We ran r2SCAN molecular dynamics on the recoil ejection of H from the surface of Si(110):H (1 H per top Si) + 3.2 HF/nm² (single trajectory, H bonded to 1 surface Si atom and 0.03 Å lower than the highest atom, given 4.369 eV of kinetic energy along the outward normal, 1.25 nm² supercell, T = 0 K) and found that its greatest force pulling the H back is 2.86 eV/Å, its rise of the H at the greatest force is 0.80 Å, its angle of its flight from the normal (as the H comes clear) is 46 degrees, its kinetic energy of its lateral motion (as the H comes clear) is 0.23 eV, its kinetic energy of the slab (as the H comes clear) is 0.06 eV and its largest displacement in the slab (as the H comes clear) is 0.18 Å.